Simulation summary

Within r2SCAN meta-GGA, a thin (110)-oriented layer of MnFe2Ge (manganese iron germanide) (~8 Å thick, outermost Fe replaced by Ru) is found to have a density of states within about 0.2 eV of the Fermi level of 0.813 states/eV per atom and a largest spin moment on one atom of 3.266 μB.
VCrIrSi (vanadium chromium iridium silicide) in F-43m was studied in r2SCAN+SOC, where its density of states within about 0.2 eV of the Fermi level equals 0.293 states/eV per atom.
Within HSE06 hybrid DFT, Y2PTe(11-20) in P63/mmc (10.1 Å thin film) is found to have a density of states within about 0.2 eV of the Fermi level of 0.233 states/eV per atom.
Within GGA-PBEsol, a thin (010)-oriented layer of CaZr5N6 (calcium zirconium nitride) (~15 Å thick ({110} of the parent cubic lattice)) is found to have a density of states within about 0.2 eV of the Fermi level of 0.318 states/eV per atom.